{"compound": "Na2LaNdO4", "space_group": "I-4m2", "system": "uniaxially strained by +1% along [110]", "method": "MACE-MPA-0 (machine-learned potential)", "energy relative to the unstrained structure [meV/atom]": 0.700, "uniaxial tensile stress (negative in compression) [GPa]": 1.390}
{"compound": "bcc elemental ruthenium", "method": "PBEsol", "remark": "doubtful: the cell is unstable against strain in DFT", "elastic stiffness constant C11 [GPa]": 64.30, "elastic stiffness constant C12 [GPa]": 442.6, "elastic stiffness constant C44 [GPa]": 191.5}
{"compound": "ScTaB2", "space_group": "Pmn21", "system": "under biaxial strain of -0.75% in the (010) plane", "method": "PBEsol", "longest Ta bond length in the first coordination shell [Å]": 2.594, "(010) out-of-plane strain [%]": 0.403}
{"compound": "Zr3Cu2Zn", "space_group": "Fd-3m", "system": "at 6 GPa", "method": "PBEsol", "calculated band gap [eV]": 0.0}